Formula, Space group, Method, ρ [g/cm^3], Signed distance to the hull of all other phases (positive above) [meV atom⁻¹], Atomization energy per atom [eV per atom]
trigonal MnBe3ZnS5, "P3m1, #156", r²SCAN+rVV10, 3.09, 61, 4.31